- an adlayer of NO on Al/Cu-terminated θ-CuAl2(101), 1.41 nm² cell: optB88-vdW//rev-vdW-DF2 (remark: not checked against measurements; the surface itself rearranges; at best metastable in rev-vdW-DF2) mean adsorption energy per adsorbate (negative if bound) (2.8 per nm²) -3.20 eV, mean adsorption energy per adsorbate (negative if bound) (7.1 per nm²) -2.83 eV, mean adsorption energy per adsorbate (negative if bound) (8.5 per nm²) -2.43 eV